First-principles data

## NaNbOBr$_4$ in C2, no. 5
r2SCAN+rVV10 results
magnitude of the Nb quadrupole coupling constant: 145 MHz
highest pure quadrupole resonance frequency of niobium: 24.1 MHz
O-site V$_{zz}$: -2.07 ×10²¹ V/m²
η of the EFG at O: 0.21
magnitude of the O quadrupole coupling constant: 1.28 MHz
highest pure quadrupole resonance frequency of oxygen: 0.381 MHz

## EuCo2As2 in I4/mmm
DFT (r2SCAN) results
volume-normalized absorption cross section of a small nanosphere in water (400–700 nm): 22 μm²/μm³
volume-normalized absorption cross section of a small nanosphere in water (700–1350 nm): 6.8 μm²/μm³

## Fr$_2$RuBr$_6$ in Fm$\bar{3}$m, no. 225
r2SCAN+rVV10 results
average Bader volume per Fr atom: 39.6 Å3
average Bader volume per Ru atom: 14.1 Å3
average Bader volume per Br atom: 35.3 Å3

## ZrVB$_4$ in P6/mmm, no. 191
DFT (r2SCAN) results
enthalpy of formation: -0.87 eV/atom

## LaBi$_2$Cu$_2$O$_4$Te$_2$ in I4/mmm, no. 139
r2SCAN+rVV10 results
reflectance at 450 nm: 27 %
reflectance at 550 nm: 27 %
reflectance at 633 nm: 25 %
reflectance at 650 nm: 24 %

## In2UBr6 in P21/c
r2SCAN+U results
valence band edge splitting ΔE$_v$ between spin channels: 0.04 eV
CBM offset between the two spin channels: 0.95 eV

## ScCu5Zn2 in P4/mmm
DFT (r2SCAN) results
free-carrier plasma frequency: 5.93 eV
rms Fermi velocity ⟨v_F²⟩^(1/2): 6.50 ×10⁵ m/s
figure of merit ρ$_{0λ}$: 9.47 ×10⁻¹⁶ Ω m²
min. plasma freq.: 5.92 eV
maximum plasma frequency: 5.94 eV
ρλ along the most favorable axis: 9.17 ×10⁻¹⁶ Ω m²

## EuSbO$_4$ in P2$_1$/c, no. 14
r2SCAN shifted to the HSE06 gap results
refractive index at 589 nm nearly normal to the bc plane: 1.92
principal refractive index at 589 nm (axis inclined 4° to c): 1.99
refractive index n$_b$ at 589 nm: 2.00